Simulation summary

At the r2SCAN+U level, 1T-Li₂NiO₂ shows a bulk modulus of 129 GPa.
According to r2SCAN meta-GGA, PuPtP (P63/mmc) has a bulk modulus of 126 GPa.
At the r2SCAN meta-GGA level, Zr2NiSi (Amm2) shows a bulk modulus of 143 GPa.
According to r2SCAN+rVV10, Tl₃GeTe₃ (P-1) has a bulk modulus of 20 GPa.
According to r2SCAN meta-GGA, YPtGe (Pnma) has a bulk modulus of 131 GPa.
According to r2SCAN meta-GGA, LaNi₂AsN (Cmcm) has a bulk modulus of 148 GPa.
At the r2SCAN meta-GGA level, Ca₄CdSe₅ (R3m) shows a bulk modulus of 37 GPa.
At the r2SCAN+rVV10 level, Zr₂NiAs (P2₁/m) shows a bulk modulus of 155 GPa.